Computed values

Within DFT (PBEsol), a (100)-oriented RuPd2NiGe2 surface (space group P4/nmm, tetragonal) (d_slab = 7.3 Å) is found to have a density of states within about 0.2 eV of the Fermi energy of 0.721 states/eV per atom.

orthorhombic Ag3Sn was studied in vdW-DF-C09, where its density of states within about 0.2 eV of the Fermi energy equals 0.252 states/eV per atom.

Within DFT (LDA), TaPbSe2 (space group P-6m2) (remark: doubtful) is found to have a density of states within about 0.2 eV of the Fermi energy of 0.364 states/eV per atom.

Within DFT (LDA), a (11-20)-oriented TaNbC2 surface (space group P-6m2, hexagonal) (d_slab = 9.0 Å) is found to have a density of states within about 0.2 eV of the Fermi energy of 0.567 states/eV per atom.